Simulation summary

Q: What does rev-vdW-DF2 give for scission of surface-bound CHC into surface-bound CH and a carbon adatom on Ru(10-15)?
A: The dTS(C–C) of the breaking bond is 2.31 Å, the transition-state imaginary-mode wavenumber with immobile slab atoms, sign dropped is 153 1/cm, the net Bader charge of the adsorbate at the transition state is -0.96 e and the zero-point energy correction to the forward activation energy is -0.04 eV.

Q: What does r²SCAN give for an O vacancy near the interface of SiO2 on Si(110) (5.5 Å into the amorphous SiO2 from interface 2, at a site bonded to 2 Si, Fermi level at the VBM of Si, against O2 molecules) (remark: one site in one model; not converged with the cell's size; not checked against measurements)?
A: The defect formation energy E_f for q = +2 is 8.57 eV.

Task: estimate the PBEsol ΔSCF on r²SCAN geometries result for F on O's site next to In on Hf's site in monoclinic HfO2 (space group P21/c) (charge 0, on the O site with 3 Hf at 2.04 to 2.14 Å, atom: Hf with 6 O at 2.05 to 2.19 Å and 1 F at 2.15 Å, 2.1 Å from the defect) (remark: such values missed their lab check, which had only other elements; the frozen core may make Hf's shifts 10 to 20% too large).
Answer: Hf 4f core-level shift relative to the perfect crystal 0.30 eV

Q: What does ωB97M-V//r²SCAN+rVV10 give for atomic H adsorbed on α-cristobalite SiO2(101) with 4.9 F per nm² (θ = 0.61 nm⁻²) (remark: not checked against measurements)?
A: The adsorption energy (negative if bound) is 0.03 eV and the ΔE_ads relative to ½ H₂(g) is 2.38 eV.

Q: What does rev-vdW-DF2 give for MoO₂Br₂ adsorbed on the Si-terminated Mo₃Si(110) surface?
A: The adsorption-induced change in zero-point energy is 0.02 eV, the Bader net charge Q_ads is -2.66 e, the adsorption-induced work function change at a coverage of one adsorbate per 1.35 nm² is 0.41 eV and the highest harmonic wavenumber of the adsorbate is 623 1/cm.

Q: What does r²SCAN give for Ge(Si) in hexagonal VSi₂ (vanadium disilicide) (space group P6₂22, No. 180) (remark: not checked against measurements)?
A: The formation energy relative to the most stable Ge site in the extreme V-rich limit, where a native defect has zero formation energy is 0.00 eV, the formation energy relative to the most stable Ge site in the extreme Si-rich limit, where a native defect has zero formation energy is 0.00 eV and the E_f − E_f,min for Ge sites at mid-range chemical potentials is 0.00 eV.

Task: estimate the RPBE on r²SCAN geometries result for Mo(Ti) in tetragonal Ti₂N (dititanium nitride) (space group P4₂/mnm, No. 136) (Δμi ≤ 0 and vacancy E_f ≥ 0 as the only bounds on the rich limits, no limits from other compounds) (remark: not checked against measurements).
Answer: Mo impurity formation energy in the Ti-rich limit, referenced to bulk Mo 1.24 eV and Mo impurity formation energy in the N-rich limit, referenced to bulk Mo -0.54 eV

Q: What does r²SCAN give for wurtzite Al0.67Sc0.33N with Zn on 6.25% of the cation sites and compensating vacancies on 2.08% of the N sites (stress-free, one quasi-random Al29Sc16Zn3N47 cell)?
A: The static dielectric constant perpendicular to c at fixed strain is 9.69 and the static dielectric constant parallel to c at constant strain, ε∥^S is 13.27.

Task: estimate the ωB97M-V/SMD//B3LYP-D4 result for the aqueous cleavage of the Si-Si bond of SiF-Si under the dimer of a nine-atom cage cut from Si(100) and capped with H (a cluster model of silicon) by F⁻ (3 extra explicit H2O, [etchant] = 1 M, associative pathway) (remark: this method missed its lab check; rough, as its top isn't a saddle).
Answer: largest free energy barrier at 25 °C measured from the reactants or any preceding minimum 62.6 kJ/mol, log10 of the reaction rate per bond in 1/s from the Eyring equation at 25 °C with 1 M etchant 1.8 and log10 k_Eyring (second order, per bond, k in L mol⁻¹ s⁻¹, dilute limit, 25 °C) 1.8

Task: estimate the r²SCAN ΔSCF on r²SCAN+rVV10 geometries result for a C atom (in C2H6N; bonded to 3 H and N; C-N 1.42 Å) of the adsorbed product of the step Hf(NMe2)4 → Hf(NMe2)3* + NMe2* on bare wurtzite ZnO(10-10) (coverage 0.75 per nm²) (remark: its lab check passed, but had no case like this; the product may have lower forms).
Answer: C 1s binding energy (referenced to the vacuum level of the adsorbate-free surface, calibrated to one measured line) 290.33 eV

Q: What does rev-vdW-DF2 give for an ordered monolayer of the thiol C11H24OS (R-SH → RS* + ½ H2, R = 11-hydroxyundecyl) on bare Cu(100) (3.94 molecules per nm², 1 per cell) (remark: without the metal adatoms that real thiolates bind)?
A: The number of gauche torsions along the tails, Ng is 0 per cell, the mean count of surface attachment bonds is 4 per molecule and the avg. bond length, adsorbate S to substrate Cu is 2.36 Å.

Q: What does optB88-vdW//rev-vdW-DF2 give for the surface reaction CHCHCHC_ads → CCHCHC_ads + H_ads on IrAl(110), Al/Ir termination (remark: the same calculation in rev-vdW-DF2 missed its lab check)?
A: The Ea from the adsorbed reactant is 0.46 eV.

Task: estimate the r²SCAN result for monoclinic (P21/c) HfO2 with Ca on 3.12% of the cation sites and compensating vacancies on 1.56% of the O sites (stress-free, one quasi-random Hf31CaO63 cell) (remark: not checked against measurements).
Answer: shortest pseudocubic lattice parameter 5.126 Å, second-longest pseudocubic lattice parameter 5.186 Å and max(apc, bpc, cpc) 5.304 Å

Q: What does HSE06-D3(BJ)//r²SCAN+rVV10 give for the reaction O-H* + Ru(EtCp)(NC4H4) → O-Ru(NC4H4)* + EtCpH (Ru(EtCp)(NC4H4) = (ethylcyclopentadienyl)(pyrrolyl)ruthenium) on native oxide of tungsten, modeled as amorphous WO₃ with 4.1 OH per nm² (1.46 nm² surface unit cell) (remark: r2SCAN+rVV10 missed its lab check on barriers; a lower path may exist; one patch of a glass that a learned potential made)?
A: The activation energy Ea referenced to the adsorbed state is 1.61 eV and the transition-state energy referenced to the reactants at infinite separation is 0.02 eV.

Q: What does transition-state theory on optB88-vdW//r²SCAN+rVV10 give for the reaction Mo(NMe2)4 → Mo(NMe2)3* + NMe2* (Mo(NMe2)4 = tetrakis(dimethylamido)molybdenum) at a full inhibitor layer of acetic acid (bound by AcOH → C2H3O* + O* + ½ H2; 3.9 per nm²), less one molecule per cell, on bare Mo(110) (1.54 nm² cell, gas at 10 Pa) (remark: not checked against measurements; each molecule is taken to wait as the bound ion; with estimated vibrations)?
A: The lg(k_rev/s⁻¹), T = 250 °C is 6.0.

Task: estimate the harmonic transition-state theory on RPBE//rev-vdW-DF2 result for cleavage of fluorine from surface-bound SiF₃CH₃, with SiF₂CH₃ and F both staying adsorbed, on TaSi₂(10-12) terminated by silicon.
Answer: log10 of the rate constant of the forward reaction in s⁻¹ at 200 °C 0.0, log10 of the rate constant of the forward reaction in s⁻¹ at 300 °C 2.1, log10 of the rate constant of the forward reaction in s⁻¹ at 400 °C 3.5, log10 of the reverse rate constant in s⁻¹ at 300 °C, per site at unit coverages 4.3 and log10 of the probability of reaction per surface impingement from the gas at 300 °C -14.4

Q: What does HSE give for N on O's site in amorphous In-Ga oxide (In:Ga = 3:1) (at an O site originally bonded to Ga at 1.93 Å, In at 2.14 Å, In at 2.16 Å, In at 2.27 Å) (remark: a learned potential made the glass; not checked against measurements, and a related check on crystals missed; a single hole may be bound too weakly; one site in one model)?
A: The (0/+) thermodynamic transition level below the conduction band edge is 0.17 eV, the (−/0) thermodynamic transition level below the conduction band edge is 1.03 eV, the (0/+) thermodynamic transition level above the valence band edge is 2.12 eV and the (−/0) thermodynamic transition level above the valence band edge is 1.26 eV.

Task: estimate the r²SCAN+rVV10//rev-vdW-DF2 result for the reaction Ti(N(CH3)2)2Cl2* + H* → Ti(N(CH3)2)2Cl* + HCl* on Al-terminated Al3Ti(110) (remark: the same calculation in rev-vdW-DF2 missed its lab check).
Answer: reaction barrier referenced to the separately adsorbed reactants 1.98 eV

Q: What does r²SCAN give for zb-GaN:B with B on 25% of cation sites (zero external stress, random alloy modelled by one Ga₃₆B₁₂N₄₈ SQS) (remark: not checked against measurements)?
A: The a lattice parameter is 4.286 Å.

Q: What does r²SCAN give for the nitrogen-on-oxygen substitutional defect in Ga₂O₃ (amorphous) (defect charge state 0, N forming 1.87, 1.87 and 1.91 Å bonds with Ga) (remark: a learned potential made the glass)?
A: The Bader effective charge of that N is -1.18 e.

Q: What does r²SCAN+rVV10 give for the initially bare InP(110) surface at HCl coverage of 6.1 nm⁻² (surface unit cell of 1.47 nm²) (remark: a rebuilt layer, which a real surface needn't reach)?
A: The Bader charge before modification (mean), lifted surface P bonded to 2 added H is -0.82 e, the mean Bader charge after the modification, lifted surface P bonded to 2 H of the added atoms is 0.78 e, the average length on the unmodified surface of the back bonds to In that stay intact, for surface P later lifted and bonded to 2 added H is 2.509 Å and the P–In bond length following modification, averaged over the intact back bonds of raised surface P bonded to 2 added H is 2.600 Å.

Q: What does HSE06 on r²SCAN+rVV10 geometries give for the antipolar Pbca phase of ZrO₂ with 3.12% of the cations replaced by La, another 3.12% by Y and 1.56% of the O atoms removed for charge compensation (zero external stress, random alloy modelled by one Zr₃₀LaYO₆₃ SQS) (remark: not checked against measurements)?
A: The highest occupied electronic level measured from that of the polar Pca2_1 structure, with energies lined up at the anions is -0.09 eV and the anion-aligned conduction band edge, with the polar Pca21 phase's conduction band edge as zero is 0.10 eV.

Q: What does r²SCAN give for Pt on Sn's site in rutile SnO2 (space group P42/mnm) (charge 0, atom: O with 1 Pt at 2.03 Å and 2 Sn at 2.07 Å, 2.0 Å from the defect)?
A: The QTAIM atomic charge of O in the ground state is -1.13 e and the O Bader charge variation ΔQ with respect to the perfect lattice is 0.16 e.

Q: What does r²SCAN+rVV10 give for AlN(10-10), with one OH on each top Al and one H on each top N, after adsorbing 2.2 HCl per nm² (surface unit cell of 0.93 nm²) (remark: a rebuilt layer, which a real surface needn't reach; from a provisional projection; the starting surface has a lower form)?
A: The ICOHP(Cl-Al), mean for added Cl bonded to 1 Al is -6.76 eV and the mean ICOBI per Cl–Al bond, added Cl with 1 Al neighbours is 0.80.